Simulation summary

Task: estimate the r²SCAN result for SrScO [Cmcm, no. 63].
Answer: volume 26.6 Å³/atom

Q: What does r²SCAN give for Ni8Pt [P-3m1, no. 164]?
A: The volume is 11.3 Å³/atom.

Q: What does r²SCAN give for lithium sodium tetraborate [Fdd2, no. 43]?
A: The volume is 9.2 Å³/atom.

Q: What does r²SCAN give for Th2Fe2In [I4/mmm, no. 139]?
A: The volume is 23.4 Å³/atom.

Q: What does r²SCAN give for Cu2ZrGeO6 [P1, no. 1]?
A: The volume is 10.5 Å³/atom.

Q: What does r²SCAN give for AgPtAuO2 [P2/m, no. 10]?
A: The volume is 13.6 Å³/atom.

Q: What does r²SCAN give for LaPtP [P63/mmc, no. 194]?
A: The volume is 21.2 Å³/atom.

Task: estimate the r2SCAN+rVV10 result for ZnSn2SiO5 [P21/c, no. 14].
Answer: volume 14.4 Å³/atom

Q: What does r2SCAN+U+rVV10 give for PbMnGeO4 [Pnma, no. 62]?
A: The volume is 13.7 Å³/atom.

Task: estimate the r²SCAN result for SrMg4O5 [Pmmn].
Answer: volume 10.8 Å³/atom

Q: What does r2SCAN+rVV10 give for Si2S5 [P1, no. 1]?
A: The volume is 25.1 Å³/atom.

Task: estimate the r2SCAN+rVV10 result for FrNdMgPo3 [Cmcm, no. 63].
Answer: volume 41.5 Å³/atom

Q: What does r2SCAN+U give for BaNi2O3 [I41/amd]?
A: The volume is 13.4 Å³/atom.

Task: estimate the r²SCAN result for Al4GeC2 [P21, no. 4].
Answer: volume 16.4 Å³/atom

Q: What does r2SCAN+U give for GaRhZrO5 [Pbam]?
A: The volume is 10.6 Å³/atom.

Q: What does r2SCAN+rVV10 give for MgCr2ZrTe5 [P21/m, no. 11]?
A: The volume is 25.6 Å³/atom.

Q: What does r2SCAN+rVV10 give for Mg3WP4 [P-1]?
A: The volume is 19.1 Å³/atom.

Task: estimate the r2SCAN+rVV10 result for NiScAlS4 [Cc, no. 9].
Answer: volume 17.7 Å³/atom

Task: estimate the r2SCAN+rVV10 result for Al(PF6)3 [R32, no. 155].
Answer: volume 11.7 Å³/atom

Task: estimate the r²SCAN result for Os3Te [P63/mmc, no. 194].
Answer: volume 15.6 Å³/atom

Task: estimate the r²SCAN result for WCoBe [Imma, no. 74].
Answer: volume 11.2 Å³/atom

Task: estimate the r2SCAN+rVV10 result for Al2HfSe5 [P3m1, no. 156].
Answer: volume 23.9 Å³/atom

Task: estimate the r2SCAN+U result for SrGe2VO6 [Pbcn, no. 60].
Answer: volume 12.7 Å³/atom

Q: What does r2SCAN+U give for In2CrO5 [Pnma]?
A: The volume is 11.5 Å³/atom.

Task: estimate the r²SCAN result for Sc2RhO5 [C2/m, no. 12].
Answer: volume 11.5 Å³/atom

Task: estimate the r2SCAN+rVV10 result for InAlSn3N4 [Pc, no. 7].
Answer: volume 15.7 Å³/atom

Task: estimate the r²SCAN result for W5Mn2B6 [Amm2, no. 38].
Answer: volume 10.3 Å³/atom

Task: estimate the r²SCAN result for AlTiTaN4 [Pnma, no. 62].
Answer: volume 9.6 Å³/atom

Q: What does GGA-PBEsol give for MnTiN [P4/mmm]?
A: The volume is 9.9 Å³/atom.

Q: What does r2SCAN+rVV10 give for LaAl3Te6 [Cc]?
A: The volume is 36.1 Å³/atom.

Task: estimate the r2SCAN+rVV10 result for Cu3As2 [P-421m, no. 113].
Answer: volume 16.4 Å³/atom

Q: What does revTPSS give for TaNiB [Cmcm, no. 63]?
A: The volume is 10.8 Å³/atom.